Relaxed structures from a DFT study of GaP (F-43m); in shear on (111) along [-1-12]

They can include metastable forms, forms that only their symmetry keeps from distorting, and reference structures, such as a clean host or a free molecule. Many lattices were held, and may come from another functional.

The crystal (GaP), relaxed in r2SCAN with its shear strain held at 1.4% and its other strains free:
{"group": "Cm", "cell": {"a": 6.688, "b": 3.849, "c": 3.832, "beta": 124.77}, "sites": [["Ga", "2a", 0.4997, 0.5, 0], ["P", "2a", 0.2503, 0, 0.75]]}

The crystal (GaP), relaxed in r2SCAN with its shear strain held at 3.5% and its other strains free:
{"group": "Cm", "cell": {"a": 6.703, "b": 3.839, "c": 3.798, "beta": 124.01}, "sites": [["Ga", "2a", 0.4993, 0.5, 0.0002], ["P", "2a", 0.2507, 0, 0.7498]]}

The crystal (GaP), relaxed in r2SCAN with its shear strain held at 7% and its other strains free:
{"group": "Cm", "cell": {"a": 6.719, "b": 3.825, "c": 3.743, "beta": 122.65}, "sites": [["Ga", "2a", 0.4986, 0.5, 0.0007], ["P", "2a", 0.2514, 0, 0.7493]]}

The crystal (GaP), relaxed in r2SCAN with its shear strain held at 10.5% and its other strains free:
{"group": "Cm", "cell": {"a": 6.725, "b": 3.813, "c": 3.691, "beta": 121.19}, "sites": [["Ga", "2a", 0.4978, 0.5, 0.0016], ["P", "2a", 0.2522, 0, 0.7484]]}

The crystal (GaP), relaxed in r2SCAN with its shear strain held at 14% and its other strains free:
{"group": "Cm", "cell": {"a": 6.72, "b": 3.802, "c": 3.642, "beta": 119.61}, "sites": [["Ga", "2a", 0.4971, 0.5, 0.0031], ["P", "2a", 0.2529, 0, 0.7469]]}

The crystal (GaP), relaxed in r2SCAN with its shear strain held at 17.5% and its other strains free:
{"group": "Cm", "cell": {"a": 6.709, "b": 3.792, "c": 3.599, "beta": 117.93}, "sites": [["Ga", "2a", 0.4963, 0.5, 0.0048], ["P", "2a", 0.2537, 0, 0.7452]]}

The crystal (GaP), relaxed in r2SCAN with its shear strain held at 21% and its other strains free:
{"group": "Cm", "cell": {"a": 6.683, "b": 3.786, "c": 3.56, "beta": 116.11}, "sites": [["Ga", "2a", 0.4952, 0.5, 0.0068], ["P", "2a", 0.2548, 0, 0.7432]]}

The crystal (GaP), relaxed in r2SCAN with its shear strain held at 24.5% and its other strains free:
{"group": "Cm", "cell": {"a": 6.654, "b": 3.783, "c": 3.527, "beta": 114.21}, "sites": [["Ga", "2a", 0.4936, 0.5, 0.0085], ["P", "2a", 0.2564, 0, 0.7415]]}

The crystal (GaP), relaxed in r2SCAN with its shear strain held at 28% and its other strains free:
{"group": "Cm", "cell": {"a": 6.618, "b": 3.78, "c": 3.5, "beta": 112.24}, "sites": [["Ga", "2a", 0.4916, 0.5, 0.0101], ["P", "2a", 0.2584, 0, 0.7399]]}

The crystal (GaP), relaxed in r2SCAN with its shear strain held at 31.5% and its other strains free:
{"group": "Cm", "cell": {"a": 6.589, "b": 3.78, "c": 3.475, "beta": 110.28}, "sites": [["Ga", "2a", 0.4891, 0.5, 0.0105], ["P", "2a", 0.2609, 0, 0.7395]]}

The crystal (GaP), relaxed in r2SCAN with its shear strain held at 35% and its other strains free:
{"group": "Cm", "cell": {"a": 6.568, "b": 3.781, "c": 3.452, "beta": 108.36}, "sites": [["Ga", "2a", 0.4858, 0.5, 0.0093], ["P", "2a", 0.2642, 0, 0.7407]]}

The crystal (GaP), relaxed in r2SCAN with its shear strain held at 33.25% and its other strains free:
{"group": "Cm", "cell": {"a": 6.577, "b": 3.779, "c": 3.465, "beta": 109.31}, "sites": [["Ga", "2a", 0.4876, 0.5, 0.0102], ["P", "2a", 0.2624, 0, 0.7398]]}

The crystal (GaP), relaxed in r2SCAN with its shear strain held at 30.21% and its other strains free:
{"group": "Cm", "cell": {"a": 6.6, "b": 3.779, "c": 3.484, "beta": 111.0}, "sites": [["Ga", "2a", 0.4901, 0.5, 0.0104], ["P", "2a", 0.2599, 0, 0.7396]]}

The crystal (GaP), relaxed in PBEsol with its shear strain held at 1.4% and its other strains free:
{"group": "Cm", "cell": {"a": 6.675, "b": 3.841, "c": 3.824, "beta": 124.77}, "sites": [["Ga", "2a", 0.4997, 0.5, 0], ["P", "2a", 0.2503, 0, 0.75]]}

The crystal (GaP), relaxed in PBEsol with its shear strain held at 3.5% and its other strains free:
{"group": "Cm", "cell": {"a": 6.689, "b": 3.832, "c": 3.79, "beta": 124.0}, "sites": [["Ga", "2a", 0.4992, 0.5, 0.0002], ["P", "2a", 0.2508, 0, 0.7498]]}

The crystal (GaP), relaxed in PBEsol with its shear strain held at 7% and its other strains free:
{"group": "Cm", "cell": {"a": 6.705, "b": 3.817, "c": 3.736, "beta": 122.65}, "sites": [["Ga", "2a", 0.4985, 0.5, 0.0008], ["P", "2a", 0.2515, 0, 0.7492]]}

The crystal (GaP), relaxed in PBEsol with its shear strain held at 10.5% and its other strains free:
{"group": "Cm", "cell": {"a": 6.712, "b": 3.804, "c": 3.683, "beta": 121.19}, "sites": [["Ga", "2a", 0.4977, 0.5, 0.0018], ["P", "2a", 0.2523, 0, 0.7482]]}

The crystal (GaP), relaxed in PBEsol with its shear strain held at 14% and its other strains free:
{"group": "Cm", "cell": {"a": 6.708, "b": 3.793, "c": 3.635, "beta": 119.62}, "sites": [["Ga", "2a", 0.497, 0.5, 0.0033], ["P", "2a", 0.253, 0, 0.7467]]}

The crystal (GaP), relaxed in PBEsol with its shear strain held at 17.5% and its other strains free:
{"group": "Cm", "cell": {"a": 6.691, "b": 3.784, "c": 3.589, "beta": 117.92}, "sites": [["Ga", "2a", 0.496, 0.5, 0.0051], ["P", "2a", 0.254, 0, 0.7449]]}

The crystal (GaP), relaxed in PBEsol with its shear strain held at 21% and its other strains free:
{"group": "Cm", "cell": {"a": 6.665, "b": 3.778, "c": 3.551, "beta": 116.1}, "sites": [["Ga", "2a", 0.4949, 0.5, 0.0074], ["P", "2a", 0.2551, 0, 0.7426]]}

The crystal (GaP), relaxed in PBEsol with its shear strain held at 24.5% and its other strains free:
{"group": "Cm", "cell": {"a": 6.628, "b": 3.777, "c": 3.515, "beta": 114.18}, "sites": [["Ga", "2a", 0.4931, 0.5, 0.0096], ["P", "2a", 0.2569, 0, 0.7404]]}

The crystal (GaP), relaxed in PBEsol with its shear strain held at 31.5% and its other strains free:
{"group": "Cm", "cell": {"a": 6.562, "b": 3.775, "c": 3.438, "beta": 110.39}, "sites": [["Ga", "2a", 0.488, 0.5, 0.0129], ["P", "2a", 0.262, 0, 0.7371]]}

The crystal (GaP), relaxed in PBEsol with its shear strain held at 29.75% and its other strains free:
{"group": "Cm", "cell": {"a": 6.579, "b": 3.774, "c": 3.46, "beta": 111.32}, "sites": [["Ga", "2a", 0.4896, 0.5, 0.0122], ["P", "2a", 0.2604, 0, 0.7378]]}

The crystal (GaP), relaxed in PBEsol with its shear strain held at 28% and its other strains free:
{"group": "Cm", "cell": {"a": 6.597, "b": 3.774, "c": 3.479, "beta": 112.28}, "sites": [["Ga", "2a", 0.4909, 0.5, 0.0114], ["P", "2a", 0.2591, 0, 0.7386]]}

The crystal (GaP), relaxed in RPBE with its shear strain held at 1.4% and its other strains free:
{"group": "Cm", "cell": {"a": 6.814, "b": 3.922, "c": 3.905, "beta": 124.77}, "sites": [["Ga", "2a", 0.4997, 0.5, 0], ["P", "2a", 0.2503, 0, 0.75]]}

The crystal (GaP), relaxed in RPBE with its shear strain held at 3.5% and its other strains free:
{"group": "Cm", "cell": {"a": 6.828, "b": 3.913, "c": 3.87, "beta": 124.0}, "sites": [["Ga", "2a", 0.4993, 0.5, 0.0002], ["P", "2a", 0.2507, 0, 0.7498]]}

The crystal (GaP), relaxed in RPBE with its shear strain held at 7% and its other strains free:
{"group": "Cm", "cell": {"a": 6.843, "b": 3.899, "c": 3.814, "beta": 122.63}, "sites": [["Ga", "2a", 0.4987, 0.5, 0.0007], ["P", "2a", 0.2513, 0, 0.7493]]}

The crystal (GaP), relaxed in RPBE with its shear strain held at 10.5% and its other strains free:
{"group": "Cm", "cell": {"a": 6.85, "b": 3.887, "c": 3.761, "beta": 121.17}, "sites": [["Ga", "2a", 0.498, 0.5, 0.0016], ["P", "2a", 0.252, 0, 0.7484]]}

The crystal (GaP), relaxed in RPBE with its shear strain held at 14% and its other strains free:
{"group": "Cm", "cell": {"a": 6.845, "b": 3.876, "c": 3.711, "beta": 119.59}, "sites": [["Ga", "2a", 0.4972, 0.5, 0.0028], ["P", "2a", 0.2528, 0, 0.7472]]}

The crystal (GaP), relaxed in RPBE with its shear strain held at 17.5% and its other strains free:
{"group": "Cm", "cell": {"a": 6.831, "b": 3.868, "c": 3.668, "beta": 117.89}, "sites": [["Ga", "2a", 0.4963, 0.5, 0.0044], ["P", "2a", 0.2537, 0, 0.7456]]}

The crystal (GaP), relaxed in RPBE with its shear strain held at 21% and its other strains free:
{"group": "Cm", "cell": {"a": 6.808, "b": 3.863, "c": 3.63, "beta": 116.08}, "sites": [["Ga", "2a", 0.4953, 0.5, 0.0062], ["P", "2a", 0.2547, 0, 0.7438]]}

The crystal (GaP), relaxed in RPBE with its shear strain held at 24.5% and its other strains free:
{"group": "Cm", "cell": {"a": 6.775, "b": 3.861, "c": 3.596, "beta": 114.17}, "sites": [["Ga", "2a", 0.4935, 0.5, 0.0077], ["P", "2a", 0.2565, 0, 0.7423]]}

The crystal (GaP), relaxed in RPBE with its shear strain held at 28% and its other strains free:
{"group": "Cm", "cell": {"a": 6.739, "b": 3.86, "c": 3.567, "beta": 112.21}, "sites": [["Ga", "2a", 0.4913, 0.5, 0.0089], ["P", "2a", 0.2587, 0, 0.7411]]}

The crystal (GaP), relaxed in RPBE with its shear strain held at 31.5% and its other strains free:
{"group": "Cm", "cell": {"a": 6.713, "b": 3.861, "c": 3.544, "beta": 110.26}, "sites": [["Ga", "2a", 0.4886, 0.5, 0.009], ["P", "2a", 0.2614, 0, 0.741]]}

The crystal (GaP), relaxed in RPBE with its shear strain held at 35% and its other strains free:
{"group": "Cm", "cell": {"a": 6.693, "b": 3.862, "c": 3.525, "beta": 108.33}, "sites": [["Ga", "2a", 0.4853, 0.5, 0.0075], ["P", "2a", 0.2647, 0, 0.7425]]}

The crystal (GaP), relaxed in RPBE with its shear strain held at 29.4% and its other strains free:
{"group": "Cm", "cell": {"a": 6.729, "b": 3.861, "c": 3.558, "beta": 111.43}, "sites": [["Ga", "2a", 0.4904, 0.5, 0.0089], ["P", "2a", 0.2596, 0, 0.7411]]}
